DFT results

When Au on Si's site next to Bi on Si's site in diamond cubic Si (space group Fd-3m) (in its lowest form at each charge) is calculated with HSE06 hybrid DFT (remark: the spin is unsure), the lowest eigenvalue of the elastic dipole tensor in charge state 0 (positive for lattice expansion) is 1.3 eV, the intermediate principal elastic dipole component, charge 0 (sign convention: positive = expansive) is 14.7 eV and the maximum eigenvalue of the elastic dipole tensor Pij for q = 0 (positive = expansive) is 17.0 eV.

When AlH(CH₃) adsorbate on gamma-TiAl(110) (Al termination) precovered with F at 17.5 nm⁻² (surface cell area 1.37 nm²) is calculated with optB88-vdW//rev-vdW-DF2 (remark: the same calculation in rev-vdW-DF2 missed its lab check on clean surfaces; the surface itself rearranges; the layer rearranges into a lower form than its reference; the search may have missed a lower arrangement of the layer; may include a further rebuilding of the surface), the formation energy from bulk Al and gaseous CH₄ is -0.12 eV.